Computed values

[r²SCAN] MgCdHgS3 in P-4m2: average volume per atom = 24.6 Å^3/atom
[SG4] LiSrP in P-6m2, +2.4% biaxial strain in the (11-20) plane: average volume per atom = 22.7 Å^3/atom